First-principles data

Formula, Case, Theory, Remark, Result
"bare, unpassivated (-111) surface of the monoclinic polymorph of HfO2", "C atom (bonded to 3 H and Si; one of 3 alike) of intact adsorbed SiMe3(OMe), surface coverage 0.76 nm⁻²", r²SCAN ΔSCF on r²SCAN+rVV10 geometries, not checked against measurements, core-level C 1s binding-energy shift relative to C bonded to 3 H and Si in gaseous SiMe3(OMe) 0.36 eV; initial-state part of the C 1s shift (relative to C bonded to 3 H and Si in gaseous SiMe3(OMe)) 1.20 eV; final-state (screening) part of the C 1s shift (relative to C bonded to 3 H and Si in gaseous SiMe3(OMe)) -0.84 eV
adsorbate-free Mo(110), "C atom (bonded to 3 H and N; one of 3 alike) of intact adsorbed AlH3(NMe3), surface coverage 0.89 nm⁻²", RPBE ΔSCF on r²SCAN+rVV10 geometries, "not checked against measurements; at best metastable, as a reacted form is lower; the hole is probably overscreened in this small cell; a charge-transfer final state, so the main line may lie higher", "core-level C 1s binding-energy shift (relative to C bonded to 3 H and N in gaseous AlH3(NMe3), after adding the adsorbate-free surface's work function) -0.17 eV"
hydroxylated α-Al2O3(0001) termination with 15.3 μ-OH/nm², "C atom (in a molecule with no bond to the surface; bonded to N and 3 C; one of 2 alike) of intact adsorbed Mo(NtBu)2(NMe2)2, surface coverage 0.73 nm⁻²", PBEsol ΔSCF on r²SCAN+rVV10 geometries, not checked against measurements, core-level C 1s binding-energy shift (relative to C bonded to N and 3 C in gaseous Mo(NtBu)2(NMe2)2) -0.67 eV
uncovered (111) face of CoSi2 with a terminal silicon–cobalt–silicon trilayer, "C atom (bonded to 3 H and In; one of 3 alike) of intact adsorbed InMe3, surface coverage 0.91 nm⁻²", PBEsol ΔSCF on r²SCAN+rVV10 geometries, "not checked against measurements; at best metastable, as a reacted form is lower", work-function-corrected C 1s BE shift (adsorbate-free surface Φ added) relative to C coordinated to 3 H and one In in trimethylindium (TMI) vapor -2.19 eV
"Ru(0001), with a quarter layer of O in hcp hollows (2×2)", "C atom (bonded to 3 H and N; one of 8 alike) of intact adsorbed Ti(NMe2)4, coverage 0.99 per nm²", PBEsol ΔSCF on r²SCAN+rVV10 geometries, not checked against measurements, "core-level C 1s binding-energy shift (relative to C bonded to 3 H and N in gaseous Ti(NMe2)4, a mean over 8 such atoms, after adding the adsorbate-free surface's work function) -0.36 eV"
α-cristobalite SiO2(101) slab with single (Q3) silanols at a coverage of 4.9 nm⁻², "C atom (in C6H16NSi; bonded to 3 H and C; one of 2 alike) of the adsorbed product of the step O-H* + SiMe3(NEt2) → O-SiMe2(NEt2)* + CH4, surface coverage 0.61 nm⁻²", r²SCAN ΔSCF on r²SCAN+rVV10 geometries, not checked against measurements; the product may have lower forms, core-level C 1s binding-energy shift (relative to C bonded to 3 H and C in gaseous SiMe3(NEt2)) 0.10 eV
"F/Si(100)-(2×1) (1 ML, one F per dimer atom)", "C atom (in C6H16NSi; bonded to H, N and 2 C; one of 2 alike) of reacted SiH3(NiPr2) (split into C6H16FNSi (with F from the slab, with no bond to the surface) and H (on Si)), surface coverage 0.85 nm⁻²", HSE06 ΔSCF on r²SCAN+rVV10 geometries, not checked against measurements; other products may be lower, "core-level C 1s binding-energy shift (relative to C bonded to H, N and 2 C in gaseous SiH3(NiPr2)) -0.03 eV"
bare (10-10) face of AlN, "C atom (in C5H2F5O2; bonded to O and 2 C, and to N of the surface) of reacted hexafluoroacetylacetone (enol) (split into C5H2F5O2 (on Al and N) and F (on Al)), surface coverage 1.08 nm⁻²", PBEsol ΔSCF on r²SCAN+rVV10 geometries, not checked against measurements; other products may be lower, "C 1s BE shift from the C site in an isolated Hhfac molecule coordinated to O and 2 C (adjacent non-hydrogen atoms at 1.31, 1.36 and 1.52 Å) -1.23 eV"